First-principles data

aluminium (space group Fm3̄m), (100) biaxial tension, equal in-plane strains, zero out-of-plane normal stress by r2SCAN (remark: not checked against measurements) => ideal biaxial strength (first maximum of the true stress) 7.55 GPa, biaxial engineering strain at peak stress 9 %, σ_ideal/M_biaxial 0.051
gallium(III) nitride (space group P6₃mc), wurtzite phase, (112̄0) biaxial tension, equal in-plane strains, zero stress normal to the plane by RPBE (remark: not checked against measurements; in r2SCAN an instability sets in before the peak) => ideal biaxial strength (first maximum of the true stress) 27.1 GPa, biaxial engineering strain at peak stress 14 %